Simulation summary

[r2SCAN] CsMg2Zn2As3 [P-4m2], neutral As vacancy (4-fold site), 32-atom cell (remark: doubtful): net spin moment of the cell = 0.333 μB, largest spin moment on one atom = 0.042 μB
[vdW-DF2] monoclinic Rb3KAu2Sb2 [Pm, no. 6], neutral rubidium vacancy (site 3 of 3), 32-atom cell (remark: doubtful: the moment doesn't fit the electron count, so bands are partly filled on this k-mesh): net spin moment of the cell = 0.583 μB, largest spin moment on one atom = 0.039 μB